According to Boltzmann transport at a constant relaxation time (r2SCAN's bands fitted to HSE06's, with spin-orbit coupling), cesium cadmium phosphide (CsCd₄P₃) (space group P4/mmm, No. 123) (temperature: 900, bands: hse06, doping: 19) has an n-type Seebeck coefficient S (10¹⁹ cm⁻³, 900 K, CRTA) of -389 μV K⁻¹, a conductivity effective mass m*c for 10¹⁹ cm⁻³ n-type doping at 900 K of 0.33 mₑ, a Fermi surface complexity factor at an electron concentration of 10¹⁹ cm⁻³ and 900 K of 3.0, a peak thermoelectric power factor (PF) for electrons at 900 K with a constant relaxation time of 10 fs of 61.9 μW/(cm K²), a (S²σ)_max for electron doping along the highest-PF axis (CRTA, τ = 10 fs, T = 900 K) of 86.5 μW/(cm K²) and an n-type power factor anisotropy at 900 K (best-axis peak over worst-axis value at the same doping) of 6.0.
According to Boltzmann transport at a constant relaxation time (r2SCAN's bands fitted to HSE06's, with spin-orbit coupling), Zn₂SiO₄-III (space group Pnma, No. 62) (temperature: 900, bands: hse06, doping: 19) has an n-type Seebeck coefficient S (10¹⁹ cm⁻³, 900 K, CRTA) of -320 μV K⁻¹, a conductivity effective mass m*c for 10¹⁹ cm⁻³ n-type doping at 900 K of 0.42 mₑ, a Fermi surface complexity factor at an electron concentration of 10¹⁹ cm⁻³ and 900 K of 0.9, a peak thermoelectric power factor (PF) for electrons at 900 K with a constant relaxation time of 10 fs of 13.2 μW/(cm K²), a (S²σ)_max for electron doping along the highest-PF axis (CRTA, τ = 10 fs, T = 900 K) of 13.9 μW/(cm K²) and an n-type power factor anisotropy at 900 K (best-axis peak over worst-axis value at the same doping) of 1.1.
At the Boltzmann transport at a constant relaxation time (r2SCAN's bands fitted to HSE06's, with spin-orbit coupling) level, cesium zinc gold selenide (CsZnAuSe₂) (space group Cmme, No. 67) (temperature: 900, bands: hse06, doping: 19) shows an n-type Seebeck coefficient S (10¹⁹ cm⁻³, 900 K, CRTA) of -455 μV K⁻¹, a conductivity effective mass m*c for 10¹⁹ cm⁻³ n-type doping at 900 K of 0.49 mₑ, a Fermi surface complexity factor at an electron concentration of 10¹⁹ cm⁻³ and 900 K of 3.6, a peak thermoelectric power factor (PF) for electrons at 900 K with a constant relaxation time of 10 fs of 59.8 μW/(cm K²), a (S²σ)_max for electron doping along the highest-PF axis (CRTA, τ = 10 fs, T = 900 K) of 77.2 μW/(cm K²) and an n-type power factor anisotropy at 900 K (best-axis peak over worst-axis value at the same doping) of 2.7.
According to Boltzmann transport at a constant relaxation time (r2SCAN's bands fitted to HSE06's, with spin-orbit coupling), BiSb₃Te₆ (space group R3m, No. 160) (temperature: 900, bands: hse06, doping: 19) has an n-type Seebeck coefficient S (10¹⁹ cm⁻³, 900 K, CRTA) of -3 μV K⁻¹, a conductivity effective mass m*c for 10¹⁹ cm⁻³ n-type doping at 900 K of 0.32 mₑ, a Fermi surface complexity factor at an electron concentration of 10¹⁹ cm⁻³ and 900 K of 1.1, a peak thermoelectric power factor (PF) for electrons at 900 K with a constant relaxation time of 10 fs of 10.2 μW/(cm K²), a (S²σ)_max for electron doping along the highest-PF axis (CRTA, τ = 10 fs, T = 900 K) of 14.6 μW/(cm K²) and an n-type power factor anisotropy at 900 K (best-axis peak over worst-axis value at the same doping) of 10.1.
According to Boltzmann transport at a constant relaxation time (r2SCAN's bands fitted to HSE06's, with spin-orbit coupling), stannite-type HgCu₂GeTe₄ (temperature: 900, bands: hse06, doping: 19) has an n-type Seebeck coefficient S (10¹⁹ cm⁻³, 900 K, CRTA) of -191 μV K⁻¹, a conductivity effective mass m*c for 10¹⁹ cm⁻³ n-type doping at 900 K of 0.20 mₑ, a Fermi surface complexity factor at an electron concentration of 10¹⁹ cm⁻³ and 900 K of 2.1, a peak thermoelectric power factor (PF) for electrons at 900 K with a constant relaxation time of 10 fs of 20.1 μW/(cm K²), a (S²σ)_max for electron doping along the highest-PF axis (CRTA, τ = 10 fs, T = 900 K) of 21.7 μW/(cm K²) and an n-type power factor anisotropy at 900 K (best-axis peak over worst-axis value at the same doping) of 1.3.